[r2SCAN on HSE06 geometries] h-BN, defect pair of a Mg-on-B substitution and an O-on-N substitution, at the measured lattice, charge +1, spin 1/2, about Cs symmetry, nucleus: B with 3 N at 1.43 to 1.47 Å, 1.43 Å from the atom with the most spin, mean of 2 alike (remark: in a test radical the isotropic part was over 25% off the all-electron value): isotropic hyperfine parameter a for ¹¹B = -4.92 MHz, axial part b of the boron-11 hyperfine tensor (where A∥ = a + 2b) = 4.34 MHz